Simulation summary

With DFT-r2SCAN, we obtain for Y<sub>6</sub>Fe<sub>2</sub>Al (No. 71) a largest spin moment within a sphere of 2.39 μB.

Calculations on Tl3NpSb3S8 (R-3m) with r2SCAN+rVV10 yield a largest spin moment within a sphere of 2.95 μB.

With DFT-r2SCAN, we obtain for MnInTiSe<sub>3</sub> (No. 11) a largest spin moment within a sphere of 3.95 μB.

Calculations on Mn<sub>2</sub>O(PO<sub>4</sub>) (No. 58) with r2SCAN+U yield a largest spin moment within a sphere of 4.02 μB, a mean spin splitting in the top 1 eV of filled states of 0.002 eV and a mean spin splitting in the bottom 1 eV of empty states of 0.003 eV.